DFT results

Crystal, Case, Theory, Remark, Equilibrium charge state with EF = E_VBM of GaN [e], Charge state with the lowest formation energy for EF at the CBM of GaN [e]
Mg_Ga near the interface of pseudomorphic Al₀.₂₅Ga₀.₇₅N on GaN(0001), "depth 3.7 Å in the GaN, Ga-polar (0001) face against Al₀.₂₅Ga₀.₇₅N, interface 1", HSE06 hybrid DFT, one site in one model; shallow levels aren't counted, 0.00, -1